Simulation summary

reaction cyclo[CH2CH2CH2CHCHCH]* → chd* + H* on Si-terminated Mo3Si(110), chd: 1,3-cyclohexadiene by r2SCAN+rVV10//rev-vdW-DF2 (remark: not checked against measurements) => energy of reaction with all species adsorbed separately 0.47 eV
bulk wurtzite Al0.67Sc0.33N, ordered alloy with zigzag chains of the rarer cation, at +2% biaxial strain in its (0001) plane by RPBE on r2SCAN+rVV10 geometries (remark: not checked against measurements) => theoretical E_gap 2.40 eV
a-InZnO (In:Zn = 1:1), Zn atom (with a share of the trapped electrons; neighbours O at 1.93, 1.94 and 2.04 Å; nearest metal In at 2.82 Å; 1.92 Å from the defect) at an O vacancy (charge 0; the missing O was bonded to 3 In and 1 Zn; nearest metals Zn at 1.9 Å, In at 2.1 Å, In at 2.2 Å, In at 2.7 Å and Zn at 3.3 Å) by r2SCAN ΔSCF (remark: not checked against measurements; a learned potential made the glass; the structure isn't a minimum in HSE06; it may ionize in a larger cell) => ΔBE(Zn 2p) relative to the Zn mean in the defect-free film -0.12 eV
amorphous InGaZnO4, O atom (bonded to 1 In, 1 Ga and 1 Zn; 3.06 Å from the defect) at interstitial H (charge -1; as H on metal; nearest metals Zn at 1.7 Å, Zn at 1.7 Å, Ga at 2.8 Å, Zn at 3.4 Å and Ga at 3.5 Å) by HSE06 on r2SCAN geometries (remark: such values missed their lab check; a learned potential made the glass; usually not the lowest form at this charge; includes a lasting rearrangement of the glass) => ¹⁷O NMR quadrupolar coupling parameter C_Q 5.82 MHz
NiAl(110) (clean surface), surface Al atom (bonded to 6 Ni and 2 Al, and to O of the adsorbate; 0.2 Å above the adsorbate-free surface's top heavy atom) beside intact adsorbed EtOH, surface coverage 1.08 nm⁻² by r2SCAN ΔSCF on r2SCAN+rVV10 geometries (remark: its lab check passed, but had no case like this) => EB(Al 2p3/2) − EB(substrate Al 2p3/2) 0.44 eV, Al 2p3/2 initial-state shift vs. the substrate line 0.53 eV, final-state (screening) contribution to the Al 2p3/2 binding energy shift from the substrate line -0.09 eV
CH3CH(CH3)NCH(a) → CH3C(CH3)NCH(a) + H(a) on the Si-terminated (111) face of CoSi2 by harmonic transition-state theory on RPBE//rev-vdW-DF2 => 200 °C forward rate constant, log10(k/s⁻¹) 0.8, 300 °C forward rate constant, log10(k/s⁻¹) 2.9, 400 °C forward rate constant, log10(k/s⁻¹) 4.3, log10 of the reverse reaction rate per site in s⁻¹ at unit coverages and 300 °C 4.3
α-quartz SiO2(0001) surface with 9.7 F atoms/nm², etch step (*O)SiF3 + HF(g) + H2O(g) → *OH + H2O(g) + SiF4(g) (HF breaking the last Si-O back bond, with H2O as the proton's relay; once the site has reacted with 1 HF), 1.44 nm² surface cell by RPBE//r2SCAN+rVV10 (remark: not checked against measurements) => pre-reaction coadsorption energy of the two molecules (negative values indicate binding) -0.27 eV, ΣE(isolated products) − ΣE(isolated reactants) -0.72 eV, reaction energy from separated reactants to adsorbed products -0.77 eV, ΔE_des for removal of both gas-phase products 0.05 eV
gaseous Ti(OtBu), name: (tert-butoxo)titanium by B2GP-PLYP-D3(BJ)//ωB97X-D3(BJ) (remark: a ground state's spin is unsure; spin-contaminated) => relative electronic energy of the quartet state (doublet = 0) 0.01 eV
single W atom on freestanding 1T-PtS2 monolayer with one S vacancy in the top S layer by RPBE on r2SCAN+rVV10 geometries (remark: not checked against measurements; a trap on the path costs more to leave; from below, a trap on the path costs more to leave; assumes that the spin changes freely) => penetration barrier from above, relative to the landing site 2.24 eV, ΔE‡ for upward passage through the sheet, relative to the landing site on the lower face 0.38 eV
Si(100)-(2×1), with one Cl on each dimer atom, after replacing 6.8 Cl per nm² by F, 1.18 nm² cell by r2SCAN+rVV10 (remark: from a provisional projection) => arithmetic mean of the F-Si ICOHP over added F atoms bonded to 1 Si -8.17 eV, ICOBI bond index of the F–Si bonds, averaged over added F with Si coordination number 1 0.67
gaseous PEt, name: ethylphosphorus by PBE0-D3(BJ)//ωB97X-D3(BJ) (remark: not checked against measurements) => vertical ionization potential 8.93 eV, adiabatic IP 8.05 eV, VEA 0.61 eV, adiabatic electron affinity EA_ad 0.69 eV, anion vertical detachment energy 0.68 eV
first intermediate in the aqueous cleavage of the Si-N bond of Si(NH2)3-NHSi(OH)3 (a cluster model of silicon nitride) by HF with H3O⁺, 3 further explicit waters, etchant at 1 mol/L, its parts already together, associative path; at this point: adduct by B3LYP-D4/C-PCM => interatomic distance r(Si-N) for the bond to the departing group 1.730 angstrom, Si-F bond length (entering group) 1.649 angstrom, angle between the newly formed bond and the leaving-group bond 117 deg
an O vacancy with added H near the interface of amorphous HfO2 on amorphous InGaZnO4, 1.9 Å into the amorphous HfO2 from interface 1 by HISS (remark: one site in one model; includes a wider rearrangement of the stack; a lower structure may be missing; the passivant doesn't stay bonded at the defect; not checked against measurements) => E_bind of H (isolated-atom reference, positive = stable against loss of the atom), EF at the amorphous InGaZnO4 VBM 7.33 eV, binding energy with respect to atomic H (positive = exothermic binding) at EF = EV + Eg/2 of amorphous InGaZnO4 5.56 eV, binding energy Eb referenced to an isolated H atom, positive for a bound state, for the Fermi level at the conduction band minimum of amorphous InGaZnO4 3.78 eV
amorphous TiO2 with 4.1 OH/nm², reaction Ru(cymene)(chd) → Ru(cymene)* + chd (Ru(cymene)(chd) = (1,3-cyclohexadiene)(p-cymene)ruthenium), 1.46 nm² supercell by rev-vdW-DF2//r2SCAN+rVV10 (remark: not checked against measurements; one patch of a glass that a learned potential made) => energy change of reaction from isolated reactants to adsorbed products 0.34 eV, ΔEr for non-interacting reactants going to non-interacting products 1.07 eV, desorption energy of the gaseous by-product 0.72 eV
Zr3Al (Pm-3m), Zr vacancy by r²SCAN => relaxation volume in a 216-site supercell -9.4 Å3, distance from the vacancy to the nearest Zr atom 3.01 angstrom
a parallel bilayer of HfSe2 on ZrSe2 midway between AbC AbC and AbC BcA stacking, sites lettered from the bottom, anions in capitals, strained to a common lattice by r2SCAN+rVV10 (remark: not checked against measurements) => total energy relative to the AbC AbC-stacked bilayer 27.42 meV per unit cell, vertical separation between the closest atomic planes of neighboring layers 3.267 angstrom, dipole potential step (upper vacuum relative to lower vacuum) 29.5 mV
amorphous Al2O3 with 7.2 OH per nm², reaction AlMe3 → AlMe2* + Me* (AlMe3 = trimethylaluminium) at a full inhibitor layer of aniline (bound by aniline + OH* → C6H6N* + H2O; 4.5 per nm²), 1.11 nm² cell by rev-vdW-DF2//r2SCAN+rVV10 (remark: not checked against measurements; in the adsorbed product the ligand only bridges to the surface; one patch of a glass that a learned potential made; the slab has a lower form) => energy change of reaction from isolated reactants to adsorbed products 1.68 eV
amorphous InGaZnO_x (In/Ga/Zn molar ratio 5/1/6), O atom (bonded to 3 In and 1 Zn; 3.18 Å from the defect) at an O vacancy holding two H (charge +2; as one H on metal and a hydroxyl; the missing O was bonded to 1 In and 3 Zn; nearest metals Zn at 1.8 Å, In at 2.0 Å, Zn at 2.4 Å, Zn at 2.4 Å and In at 3.6 Å) by r²SCAN (remark: such values missed their lab check; a learned potential made the glass; includes a lasting rearrangement of the glass) => ¹⁷O NMR quadrupolar coupling parameter C_Q 2.30 MHz, quadrupolar asymmetry 0.21
ScRu3C (Pm-3m) by RPBE (remark: not checked against measurements) => AFS (sum of spin-up and spin-down) 24.3 Å⁻², average Fermi velocity 4.29 ×10⁵ m/s, N(EF) 0.647 states/(eV atom)
the gas-phase reaction ReCp(CO)2(NMe3) → ReCp(CO)2 + NMe3 by a collision-limit estimate on CCSD(T)//PBE0-D3(BJ) (remark: not checked against measurements) => log10(k∞,max/s⁻¹) at 200 °C -1.0, log10(k∞,max/s⁻¹) at 300 °C 2.5, log10(k∞,max/s⁻¹) at 400 °C 5.0
MgO (Fm-3m), vacancy of O, charge +1, spin 1/2, about Oh symmetry, nucleus: O with 6 Mg at 2.10 to 2.11 Å, 3.57 Å from the atom with the most spin, mean of 24 alike by r2SCAN on HSE06 geometries => eQV_zz/h at the ¹⁷O nucleus -0.04 MHz, Voronoi atomic spin population ρ 0.000 electrons
bare Mo(110), reaction MoCl5 → MoCl4* + Cl* at a full inhibitor layer of 1-hexyne (bound by BuCCH → C6H9* + ½ H2; 5.9 per nm²), less one molecule per cell,, 1.54 nm² cell, gas at 10 Pa by transition-state theory on optB88-vdW//r2SCAN+rVV10 (remark: not checked against measurements; from a constrained structure, not a true saddle; other bonds change too; the adsorbed precursor is ionized, so this holds only at about one per cell; the inhibitors move aside, over an unknown barrier; the product can fall back, so it assumes a further step that takes 1 s; the rate leaves out the wait in a deeper state, so may be far too fast; the top may be a constrained point on the way into the layer; with estimated vibrations) => log₁₀ of the net reaction rate per surface site (s⁻¹) at 250 °C, side reactions ignored 1.8, log₁₀ of the net reaction rate per surface site (s⁻¹) at 400 °C, side reactions ignored -1.8, log₁₀ of the net reaction rate per surface site (s⁻¹) at 550 °C, side reactions ignored -4.0
aqueous cleavage of the Si-Br bond of Si(SiH3)3-Br (a cluster model of silicon after a halogen's etch) by HO2⁻ (keeping its O-O bond), microsolvated by 3 extra waters, 1 mol/L etchant, associative route by PBE0-D3(BJ)/SMD//B3LYP-D4 (remark: this method missed its lab check) => ΔGRC relative to isolated reactants (T = 25 °C) 36.1 kJ mol⁻¹, free energy of the adduct intermediate relative to the isolated reactants at 25 °C 6.3 kJ mol⁻¹, ΔG(TS2, Si–Br cleavage + H transfer) vs. separated reactants at 25 °C 9.1 kJ mol⁻¹, Gibbs free energy change from the separated reactants to the product complex at 25 °C -61.4 kJ mol⁻¹
S-covered Ir(111) at a coverage of 15.7 S atoms/nm², starting from the clean surface, removal of one surface atom as Ir(g), 0.76 nm² surface cell by rev-vdW-DF2//r2SCAN+rVV10 (remark: not checked against measurements; a rebuilt layer, which a real surface needn't reach; an upper bound) => energy cost of removal at the easiest site found, with any ligands abstracted from the surface 7.77 eV